Simulation summary

* Hf6Ag5Au (space group Cmm2): HSE theoretical energy gap 0.00 eV
* lithium oxide (Li2O) (space group Pnma): PBEsol+D3 theoretical energy gap 5.70 eV; vs observed: Li2O (Fm-3m): band gap 8.0 eV (single crystal)
* Ge2STe (space group Cm), (100) biaxial strain, ε∥ = +1.5%, ε⊥ = 0: B3PW91 theoretical energy gap 1.36 eV
* Si3C (space group P3m1), at 10 GPa: HSE theoretical energy gap 0.00 eV
* Ag2HgBr2I2 (space group P1), -0.75% biaxial strain parallel to (010): HSE theoretical energy gap 2.28 eV
* La3Y2LuSe3S3 (space group Cm): BEEF-vdW theoretical energy gap 0.00 eV
* TaNbSi2As2 (space group P4mm): HSE theoretical energy gap 0.00 eV
* NaAgAlF6 (space group C2): GGA-PBEsol theoretical energy gap 0.00 eV
* BiCuO4 (space group Cmmm), -1% biaxial strain parallel to (001): SCAN theoretical energy gap 0.00 eV
* W2CSe2 (space group R-3m): r2SCAN+D3(BJ)+SOC theoretical energy gap 0.00 eV
* Mg2NBr (space group R3m): RS-DDH theoretical energy gap 3.17 eV
* LaInZnSn (space group Pmmm): HISS+SOC theoretical energy gap 0.00 eV